Simulation summary

When Ag1 Se3 Sr1 Y1 in C2/m is calculated with HSE06, the calculated E_gap is 1.52 eV.

We ran HSE06 on Sr3RhO6 in R-3 and found that its calculated E_gap is 1.54 eV.

We ran HSE06 on Mg2WMoO6 in P21/c and found that its calculated E_gap is 1.39 eV.

When Ba1 Nd2 O10 Ti3 in Cmcm is calculated with HSE06 (remark: 4f levels left out), the calculated E_gap is 3.53 eV.